Simulation summary

According to r2SCAN meta-GGA, interstitial H near the interface of SiO2 on 4H-SiC(1-100) (1.7 Å into the amorphous SiO2 from interface 1, bonded to 1 O at charge +1, bonded to 1 O at charge -1) (remark: one site in one model; its rebonding leaves an atom further out short of a bond; involves a charge that breaks a bond of the interface's own; the H stays a proton, with its electrons on the stack's own atoms; the same calculation in HSE06 missed its lab check) has an Et − Ev (+1/0), 4H-SiC of 0.41 eV and an Et − Ev (0/-1), 4H-SiC of 1.60 eV.